r²SCAN predicts that the (100) surface plane of Ba$_2$UCuO$_6$ in I4/m, tetragonal (5.7 Å thick) has a calculated band gap of 1.09 eV.
r²SCAN gives the (001) surface plane of Sc$_2$NiAl$_4$Ge$_2$ in I4/mmm, tetragonal (9.3 Å thick) a surface energy of 1.12 J/m2.
r²SCAN gives FeAs$_4$ in C2/m, monoclinic a volume per atom of 18.1 A^3/atom.
r2SCAN+rVV10 predicts that the (10$\bar{1}$1) surface plane of YFe$_6$Si$_6$ in P6/mmm, hexagonal (3.7 Å thick) has a N(E) within ~0.2 eV of E$_F$ of 0.414 states/eV per atom, a near-E$_F$ spin polarization of -17.10 % and a maximum spin magnetic moment on a single atom of 2.721 Bohr magnetons.
r²SCAN predicts that $\mathrm{Bi_{Y}}^{0}$ (11-fold site) in Y$_6$CuBi$_2$ in P31m, trigonal (27-atom supercell) (remark: doubtful: two programs disagree under PBEsol) has a N(E) within ~0.4 eV of E$_F$ of 0.666 states/eV per atom, a net magnetic moment of the simulation cell (spin only) of 10.82 Bohr magnetons and a maximum spin magnetic moment on a single atom of 0.532 Bohr magnetons.
HISS gives the (110) surface plane of Ta$_2$Ru$_3$IrAl$_2$ in P4mm, tetragonal (4.3 Å thick) a calculated band gap of 0.00 eV.
PBEsol gives the (100) surface plane of Ba$_2$SbSnP in P2$_1$/m, monoclinic (14.7 Å thick) a valence band maximum below the vacuum level of 2.91 eV.
r²SCAN predicts that the (100) surface plane of Cs$_2$NiBr$_5$ in I4mm, tetragonal (18.8 Å thick) has a maximum spin magnetic moment on a single atom of 0.926 Bohr magnetons.